Q: What does r2SCAN give for NaMgBi [P-62m, #189]?
A: The mean atomic volume is 27.6 Å³ per atom.

Q: What does r2SCAN give for GeSi35C36 [P3m1, #156]?
A: The mean atomic volume is 10.4 Å³ per atom.

Task: estimate the HSE06 result for Li2Ag4Be3Ge3S12 [Pc].
Answer: mean atomic volume 19.5 Å³ per atom

Q: What does r2SCAN+U+rVV10 give for CuSeO4 [Pnma, #62]?
A: The mean atomic volume is 12.1 Å³ per atom.